Simulation summary

| compound | space group | system | functional | remark | result | measured |
|---|---|---|---|---|---|---|
| Fe2 Ni5 Pt1 | No. 65 | +1% (001) biaxial strain | WC | - | density of states within about 0.2 eV of the Fermi energy 0.733 states/eV per atom; spin polarization around the Fermi energy -58.01 %; largest local magnetic moment (spin contribution) 2.907 Bohr magnetons | - |
| YNi2Ga2 | Fddd | - | hybrid DFT (HSE06) | - | density of states within about 0.2 eV of the Fermi energy 0.496 states/eV per atom | - |
| As2 Cu1 Eu2 Ni1 | No. 187 | - | rMS-RPBEl | - | density of states within about 0.2 eV of the Fermi energy 2.179 states/eV per atom; spin polarization around the Fermi energy 92.61 %; largest local magnetic moment (spin contribution) 6.498 Bohr magnetons | - |
| Co1 Ru3 W1 | No. 8 | ε_[001] = -0.5%, uniaxial | vdW-DF | - | density of states within about 0.2 eV of the Fermi energy 1.010 states/eV per atom | - |
| Co2 Nb1 Si1 | No. 225 | - | HSE03 | - | density of states within about 0.2 eV of the Fermi energy 0.255 states/eV per atom; spin polarization around the Fermi energy 85.93 %; largest local magnetic moment (spin contribution) 1.530 Bohr magnetons | - |
| Ag1 Pt3 | No. 25 | - | DFT (r2SCAN) | - | density of states within about 0.2 eV of the Fermi energy 1.115 states/eV per atom; mean carrier speed at the Fermi energy 3.329 10⁵ m/s | - |
| Ir1 Pt1 Si2 | No. 26 | - | DFT (r2SCAN) | - | density of states within about 0.2 eV of the Fermi energy 0.131 states/eV per atom; Voigt–Reuss–Hill shear modulus 105.6 GPa; E_VRH 271.9 GPa; isotropic Poisson ratio (VRH) 0.287; vL (polycrystal) 5.302 km s⁻¹; transverse sound velocity vt of the polycrystalline aggregate 2.897 km s⁻¹ | - |
| MoAu2 | P6/mmm | - | TPSS | - | density of states within about 0.2 eV of the Fermi energy 1.008 states/eV per atom; mean carrier speed at the Fermi energy 3.063 10⁵ m/s; spin polarization around the Fermi energy 32.62 %; largest local magnetic moment (spin contribution) 0.526 Bohr magnetons | - |
| Ag1 Co3 In2 Ni2 | No. 160 | - | hybrid DFT (HSE06) | - | density of states within about 0.2 eV of the Fermi energy 0.277 states/eV per atom; spin polarization around the Fermi energy -16.82 %; largest local magnetic moment (spin contribution) 1.995 Bohr magnetons | - |
| Zr2Si | I4/mmm | - | OFR2 | - | density of states within about 0.2 eV of the Fermi energy 0.588 states/eV per atom; relative energy E_rel (reference: I4/mcm structure) 90.73 meV atom⁻¹ | - |
| Al1 Rh2 W1 | No. 123 | - | DFT (PBEsol) | - | density of states within about 0.2 eV of the Fermi energy 0.315 states/eV per atom; mean carrier speed at the Fermi energy 5.932 10⁵ m/s; Voigt–Reuss–Hill shear modulus 145.9 GPa; E_VRH 368.5 GPa; C11 498.9 GPa; C12 109.4 GPa | - |
| Cr1 Pt6 V1 | No. 123 | -1.5% (001) biaxial strain | DFT (r2SCAN) | - | density of states within about 0.2 eV of the Fermi energy 0.907 states/eV per atom; spin polarization around the Fermi energy 45.01 %; largest local magnetic moment (spin contribution) 3.324 Bohr magnetons; E_strained − E_unstrained 7.934 meV atom⁻¹; average in-plane normal stress (+ tensile, − compressive) -6.051 GPa | - |
| C1 Cr1 N4 Zr4 | No. 107 | - | DFT (r2SCAN) | - | density of states within about 0.2 eV of the Fermi energy 0.263 states/eV per atom; spin polarization around the Fermi energy 8.48 %; largest local magnetic moment (spin contribution) 3.143 Bohr magnetons | - |
| Pt1 Se6 Sn2 | No. 12 | +1% (001) biaxial strain | rev-vdW-DF2 | - | density of states within about 0.2 eV of the Fermi energy 0.035 states/eV per atom; E_strained − E_unstrained 0.992 meV atom⁻¹; average in-plane normal stress (+ tensile, − compressive) 0.668 GPa | - |
| Ni1 Pd4 Ru1 | No. 38 | - | DFT (PBEsol) | - | density of states within about 0.2 eV of the Fermi energy 1.766 states/eV per atom; spin polarization around the Fermi energy -28.24 %; largest local magnetic moment (spin contribution) 0.832 Bohr magnetons | - |
| Ti2Ta5 | I4/mmm | - | DFT-LDA | - | density of states within about 0.2 eV of the Fermi energy 1.706 states/eV per atom | - |
| Ca2 Co2 O5 | No. 123 | - | OFR2 | not the ground state; doubtful | density of states within about 0.2 eV of the Fermi energy 0.887 states/eV per atom; spin polarization around the Fermi energy -72.48 %; largest local magnetic moment (spin contribution) 1.174 Bohr magnetons | - |
| Cu2 Ru1 | No. 164 | - | DFT (PBEsol) | - | density of states within about 0.2 eV of the Fermi energy 0.852 states/eV per atom; mean carrier speed at the Fermi energy 4.302 10⁵ m/s | - |
| FeIr4Ni4 | I4/mmm | - | MS1 | - | density of states within about 0.2 eV of the Fermi energy 0.939 states/eV per atom; spin polarization around the Fermi energy 5.23 %; largest local magnetic moment (spin contribution) 2.627 Bohr magnetons | - |
| Heusler FeCo2Ge | - | -1% (001) biaxial strain | DFT (PBEsol) | doubtful: the average over energy may be far from the value at the Fermi level itself, and can even change the other way | density of states within about 0.2 eV of the Fermi energy 1.157 states/eV per atom | - |
| Br6 Rb2 U1 | No. 225 | - | hybrid DFT (HSE06) | doubtful | density of states within about 0.2 eV of the Fermi energy 0.921 states/eV per atom; spin polarization around the Fermi energy 100 % | - |
| VAl4 | I4/m | - | DFT (r2SCAN) | - | density of states within about 0.2 eV of the Fermi energy 0.510 states/eV per atom | - |
| Cd1 P2 Pb1 | No. 115 | - | mTASK | - | density of states within about 0.2 eV of the Fermi energy 0.026 states/eV per atom | - |
| Ba1 Co1 O2 | No. 129 | - | DFT (PBEsol) | not the ground state | density of states within about 0.2 eV of the Fermi energy 0.806 states/eV per atom; spin polarization around the Fermi energy -59.89 %; largest local magnetic moment (spin contribution) 2.221 Bohr magnetons | - |
| SnMoS2Se2 | Pm | at 4 GPa | DFT-LDA | - | density of states within about 0.2 eV of the Fermi energy 0.399 states/eV per atom | - |
| Au3 Mg4 Sn1 | No. 166 | at the lattice parameters of Mg4Au3Ga | DFT (PBEsol) | - | density of states within about 0.2 eV of the Fermi energy 0.284 states/eV per atom | - |
| Ge1 Se1 U1 | No. 139 | ε_[001] = +0.5%, uniaxial | PBEsol+SOC | doubtful | density of states within about 0.2 eV of the Fermi energy 1.448 states/eV per atom; largest local magnetic moment (spin contribution) 1.269 Bohr magnetons; maximum absolute m_orb over all atomic sites 1.779 Bohr magnetons | unstrained Ge1 Se1 U1 (UGeTe type, I4/mmm): ordered moment 0.3 μB (for U) |
| Hg1 Pb4 S4 Te1 | No. 87 | - | DFT (r2SCAN) | - | density of states within about 0.2 eV of the Fermi energy 0.132 states/eV per atom | - |
| As2 Ge1 Ti4 Zr2 | No. 38 | under 1.5 GPa pressure | LAK | - | density of states within about 0.2 eV of the Fermi energy 0.400 states/eV per atom | - |
| In3GaAs4 | I4/mmm | +1.6% biaxial strain in the (001) plane, other dimensions held | DFT (r2SCAN) | - | density of states within about 0.2 eV of the Fermi energy 0.558 states/eV per atom; E_strained − E_unstrained 6.107 meV atom⁻¹; average in-plane normal stress (+ tensile, − compressive) 2.660 GPa | - |
| YPtPO | P4/nmm | on the lattice of LaPtPO | LDA (VWN) | - | density of states within about 0.2 eV of the Fermi energy 0.338 states/eV per atom | - |
| TaMnPd6 | P4/mmm | at 10 GPa | AM05 | - | density of states within about 0.2 eV of the Fermi energy 0.317 states/eV per atom; spin polarization around the Fermi energy 31.14 %; largest local magnetic moment (spin contribution) 3.873 Bohr magnetons | - |